DFT results

yttrium monochloride, sulfur-on-chlorine substitution (S_Cl) in a sheet, 12.5% S doping by PBEsol (remark: doubtful) => work function φ 4.29 eV
cubic AgP4TiZn3 (#215), neutral missing titanium atom (v_Ti), relative to the pure elements, supercell of 36 atoms by PET-OMat-S (machine-learned potential) => defect formation energy 4.62 eV
rhombohedral Bi2GeTe4 (#166), sheet, 2L by r2SCAN+rVV10 => CBM effective mass 0.10 mₑ
monoclinic C3NbTa2 (#12) by rSCAN => DOS near EF (about ±0.4 eV) 0.322 states/eV per atom
L12 InLa3(111) surface, 5.9-Å-thick slab by PBE => work function φ 3.08 eV
trigonal MoS4W (#164), bismuth-on-molybdenum substitution (Bi_Mo), 1/8 substitution by PBE+D3(BJ) (remark: doubtful) => total spin magnetic moment of the cell 0.964 μB
Sn2S2SeTe (P3m1), neutral Se-on-S antisite (site 1 of 4), 36-atom cell, from the pure elements by optB88-vdW => defect formation energy 0.22 eV
orthorhombic MoSi6W2(110) surface (#69), 7.9-Å-thick slab by PBE => calculated energy band gap 0.00 eV